DFT results

PbSbO2F (P21/m) by GGA-PBEsol -> static dielectric constant 23.5
CsKPbF6 (P3m1), -1% biaxial strain in the (0001) plane by r²SCAN -> mean electronic relative permittivity 2.286, long-wavelength refractive index (mean over directions) 1.512, birefringence (extraordinary less ordinary index) -0.020
YTlSe3 (R3m) by PBEsol on HSE06 bands + spin-orbit coupling -> electron mobility at 300 K (mean over directions) 247.0 cm²/(V s), electron mobility at 300 K (in the basal plane) 219.4 cm²/(V s), electron mobility at 300 K (along c) 302.2 cm²/(V s), hole mobility at 300 K (mean over directions) 37.20 cm²/(V s), hole mobility at 300 K (in the basal plane) 24.08 cm²/(V s), hole mobility at 300 K (along c) 63.45 cm²/(V s)
Hg1 Se8 Zn7 (P3m1) by RS-DDH -> calculated band gap 1.39 eV
Ir1 Ru1 (P4/nmm) by r²SCAN -> resistivity from phonons at 300 K (in the basal plane) 7.566 μΩ cm, resistivity from phonons at 300 K (along c) 9.219 μΩ cm, electron-phonon coupling constant λ 0.593, electrons' mean free path at 300 K 5.954 nm
As4 Cu1 Ta2 (P-4m2) by MACE-MPA-0 (machine-learned potential) (remark: without LO-TO splitting) -> highest zone-center phonon 242 cm⁻¹
Au2 Ba1 La1 Sn2 (P-3m1) by r²SCAN -> lattice constant a 4.824 Å, lattice constant c 8.609 Å, density 8.687 g/cm³, mean distance to the nearest neighbour 3.023 Å, shortest distance from Ba to its first shell of neighbours 3.679 Å, longest distance from Ba to its first shell of neighbours 4.305 Å
SrIn2SnO6 (R-3) by r²SCAN+D3(BJ) -> mean electronic relative permittivity 3.428, long-wavelength refractive index (mean over directions) 1.851, birefringence (extraordinary less ordinary index) -0.215